Simulation summary

We ran r2SCAN on Sb migration by the interstitial mechanism in TiC [Fm-3m] and found that its Bader charge on Sb at the saddle point is 1.34 e, its magnetic moment of Sb at the transition state is 0 μB, its defect relaxation volume in the saddle-point configuration is 30.1 Å3, its shortest Sb–C separation in the transition-state geometry is 1.98 Å and its shortest Sb–Ti separation in the transition-state geometry is 2.26 Å.
When SiH3(NMe2) adsorbed on GaAs(100)-(2×2), ending in As-S pairs (intact molecule, surface coverage 0.78 nm^-2) is calculated with r2SCAN+rVV10, the net QTAIM charge of the adsorbate is 0.04 e and the change in vacuum level on adsorption is -0.49 eV.
When a Zn atom (bonded to 4 O; 3.85 Å from the defect) at an O vacancy holding two H (charge 0; as two H on metals; the missing O was bonded to 3 In and 1 Zn; nearest metals Zn at 1.9 Å, In at 2.1 Å, In at 2.2 Å, In at 2.8 Å and In at 3.0 Å) in amorphous ternary oxide containing indium and zinc in a mole ratio of 1 to 1 is calculated with HSE06 on r2SCAN geometries (remark: such values missed their lab check; a learned potential made the glass; the sign means little, as η is near 1), the electric quadrupole interaction constant C_Q(⁶⁷Zn) is -18.0 MHz.
We ran r2SCAN ΔSCF on r2SCAN+rVV10 geometries on an N atom (in NH2; bonded to 2 H, and to 2 W of the surface; one of 2 alike) of the adsorbed product of the step N2H4 → NH2* + NH2* (N2H4 dissociates at its N-N bond) on bare W(110) (coverage 0.88 per nm²) (remark: not checked against measurements; the product may have lower forms) and found that its E$_{B}$(N 1s) + Φ(adsorbate-free surface) − E$_{B}$(N 1s, N bonded to 2 H and N in N$_{2}$H$_{4}$ gas) is -2.79 eV, its initial-state component of the N 1s binding-energy shift with respect to N bonded to 2 H and another N in the free N$_{2}$H$_{4}$ molecule (vacuum-referenced by adding the adsorbate-free surface's work function) is 1.11 eV and its final-state term of the N 1s CLS (ref. N bound to 2 H and N in N$_{2}$H$_{4}$ gas, adsorbate-free surface WF added) is -3.90 eV.
We ran HSE06 on r2SCAN geometries on an O atom (bonded to 1 Ga and 3 Zn at 1.83 to 2.40 Å) in amorphous multicomponent oxide with In, Ga and Zn cations in a mole ratio of 1:3:6 (pristine, quenched model 5) (remark: such values missed their lab check; a learned potential made the glass) and found that its ¹⁷O C_Q is 3.35 MHz.
We ran HSE06 on the O self-interstitial ($\mathrm{O_{i}}$) in bixbyite Y$_{2}$O$_{3}$ (net spin moment: 1 μB for charge -1, 0 μB for charge -2) (remark: one charge is never the lowest (negative U); such barriers missed their lab check, and real ones can be far lower) and found that its ΔE$_{b}$ for electron capture, q = -1 (classical, from potential energy curves along the configuration coordinate) is 0.65 eV and its E$_{b}$ (Marcus), electron capture, q = -1 is 1.09 eV.
We ran r2SCAN on r2SCAN+rVV10 geometries on the reaction Al-O + CH3OH → Al-OCH3 + H-O of one molecule with one Al-O bond in amorphous LaAlO3 (at one 1.81 Å bond picked as typical, with the attacked Al bonded to 4 O, and the leaving O to 2 Al and 2 La at angles of 94°, 97° and 158° to the bond) (remark: not checked against measurements; a learned potential made the glass; other bonds change too; the search is unsure in glasses with a metal) and found that its insertion energy of the intact molecule from the gas phase to a site beside the bond in the empty glass is 2.36 eV.
We ran TASK on a Ga vacancy near the interface of HfO2 on GaAs(110) (3.3 Å into the GaAs from interface 2, the lower (110) face of GaAs against HfO2, at a site bonded to 4 As) (remark: one site in one model; one charge is only metastable; a broken-symmetry spin state; the same calculation in HSE06 missed its lab check) and found that its E(0/-1) − E$_{V}$, with E$_{V}$ of GaAs is -0.03 eV.